Computed values

## orthorhombic ScAsTe (010) (Pnma), t_film = 9.7 Å
DFT (PBEsol) results
E_vac − EF: 4.5 eV

## cubic CuPt7 (Fm-3m), Pd replacing Pt (PdPt) (next to 12 Pt), 1/28 substitution
BEEF-vdW results
average DOS within approximately ±0.4 eV of the Fermi level: 1.271 states/eV per atom

## 1T-ZrTe2 (P-3m1)
LDA (VWN) results
average DOS within approximately ±0.4 eV of the Fermi level: 0.352 states/eV per atom

## Al6P5As (C222)
r²SCANh results
theoretical largest eigenvalue gap in the neighborhood of the Fermi level: 2.280 eV
theoretical ε(lowest unoccupied) − ε(highest occupied): 2.280 eV